Calculated properties

According to r2SCAN with a full core hole, the O atom (of those within 4 Å) whose 1s level changes most at an O vacancy (charge +2) in non-crystalline InGaZnO4 formed by cooling at 3 kelvin per picosecond (remark: such values missed their lab check; a learned potential made the glass; some sites aren't minima in HSE06; some sites include a lasting rearrangement of the glass) has a shift of the centroid of the O K-edge absorption (relative to the same atom without the defect, mean over 16 sites) of -0.07 eV, a shift of the centroid of the O K-edge absorption (relative to the same atom without the defect, lowest of 16 sites) of -0.52 eV, a shift of the centroid of the O K-edge absorption (relative to the same atom without the defect, highest of 16 sites) of 0.22 eV and a scatter (1σ) of the shift of the centroid of the O K-edge absorption (over 16 sites) of 0.21 eV.
According to r2SCAN with half a core hole, the O atom (of those within 4 Å) whose 1s level changes most at an O vacancy (charge +2) in amorphous mixed oxide of indium, gallium and zinc in the atomic proportions 4:2:3 (remark: such values missed their lab check; a learned potential made the glass; some sites aren't minima in HSE06; some sites include a lasting rearrangement of the glass) has a shift of the centroid of the O K-edge absorption (relative to the same atom without the defect, mean over 16 sites) of -0.14 eV, a shift of the centroid of the O K-edge absorption (relative to the same atom without the defect, lowest of 16 sites) of -0.60 eV, a shift of the centroid of the O K-edge absorption (relative to the same atom without the defect, highest of 16 sites) of 0.43 eV and a scatter (1σ) of the shift of the centroid of the O K-edge absorption (over 16 sites) of 0.25 eV.